First-principles data

GaNiMgSr (R3m, #160), neutral gallium-on-nickel antisite defect (GaNi), 32 atoms/cell by r2SCAN → mean outward shift of the defect site's first shell of neighbours 0.114 Å, largest shift of a host atom 0.180 Å
ZnY4Se3 (I4/mmm, #139), chlorine substituting for selenium (ClSe) (site 1 of 2), 1 in every 12 substituted by r2SCAN+D3(BJ) → substitution energy 0.67 eV
Al6Cu6Ti (C2/m, #12), zinc substituting for aluminum (ZnAl) (site 2 of 3), 1 in every 12 substituted by r2SCAN → density of states within about 0.4 eV of the Fermi level 0.320 states/eV per atom
SnGe6Si (Cm), neutral Ge vacancy (site 5 of 12), 32-atom cell by HSE06 → density of states within about 0.4 eV of the Fermi level 0.091 states/eV per atom
GaAuSe2 (Cc, #9), neutral selenium vacancy defect (VSe) (site 2 of 2), 32-atom supercell, elemental reference states by HSE06 (remark: doubtful: it includes the strain energy of another functional's geometry) → defect formation energy 1.74 eV
BiSrBaF2(1 0 0) (I4mm, #107), t_film = 8.2 Å by LDA (remark: doubtful) → work function 2.91 eV
dicalcium cuprate (Immm, #71), hydrogen substituting for oxygen (HO) (next to 1 Cu), 6.67% H substitution by r2SCAN → density of states within about 0.4 eV of the Fermi level 0.172 states/eV per atom
Ni2PtLa (C2/m, #12), neutral nickel vacancy defect (VNi), 36 atoms/cell by SG4 → density of states within about 0.4 eV of the Fermi level 0.878 states/eV per atom
V4InC2As (P-6m2), Ti substituting for V (site 2 of 2), 1 in 16 by SevenNet-0 (machine-learned potential) → substitution energy -0.82 eV
Co3Al3Pt2Ir4 (I4/mmm, #139) by r2SCAN-L → density of states within about 0.4 eV of the Fermi level 0.773 states/eV per atom, spin polarisation near the Fermi level -2.09 %, largest spin moment on one atom 1.717 μB
AlAg3 (P-6m2, #187) by r2SCAN-L → density of states within about 0.2 eV of the Fermi level 0.195 states/eV per atom
ZnCu2GeS2Te2 (Fmm2, #42), neutral zinc-on-germanium antisite defect (ZnGe), 32 atoms/cell by PBEsol → density of states within about 0.4 eV of the Fermi level 0.268 states/eV per atom
MoV4Zr (F-43m, #216), chromium substituting for vanadium (Cr_V), 1 in every 16 substituted by r2SCAN → lattice constant a 7.140 Å, mean distance from the doped site to its 6 nearest neighbours 2.468 Å, change in volume per atom -0.506 %
LaCrO3 (R-3c), Pb substituting for La, 1 in 8 by PBEsol (remark: doubtful) → net spin moment of the cell 0.000 μB, largest spin moment on one atom 2.069 μB
IrHf2 (Fd-3m, #227), titanium substituting for hafnium (TiHf) (6-fold site), 1 in every 16 substituted by HSE06 → density of states within about 0.4 eV of the Fermi level 0.634 states/eV per atom
magnesium tantalate (P42/mnm, #136), scandium substituting for tantalum (ScTa), 1 in every 8 substituted by LDA (remark: doubtful: the moment doesn't fit the electron count, so bands are partly filled on this k-mesh) → net spin moment of the cell 0.671 μB, largest spin moment on one atom 0.099 μB
Ba4SeTe3 (Pmmm, #47), arsenic substituting for tellurium (AsTe) (site 2 of 2), 1 in every 12 substituted by PBEsol → theoretical widest gap near the Fermi level 1.221 eV, theoretical gap between filled and empty levels 0.000 eV
In2TeSe (Cm, #8), freestanding sheet, 1L by rVV10 (remark: doubtful) → electron affinity 4.17 eV
Ga4As2PBi (P-42m) by HSE06 → volume 24.2 Å³/atom
Ag2Te2S(0 1 0) (C2/m, #12), t_film = 8.5 Å by HSE06 → theoretical band gap 0.00 eV
Pt3RhV2(1 1 0) (Pmm2, #25), t_film = 4.4 Å by HSE06 → work function 5.01 eV
BiLaCa2O6(11-20) (R-3, #148), t_film = 9.0 Å by HSE06 → electron affinity 3.31 eV
Na3LuCl6 (R3), neutral Cl vacancy (site 1 of 2), 30-atom cell, from the pure elements by r2SCAN+D4 → defect formation energy 5.03 eV
ilmenite-type zinc metagermanate, selenium substituting for germanium (SeGe), 1 in every 8 substituted by HSE06 → substitution energy 5.22 eV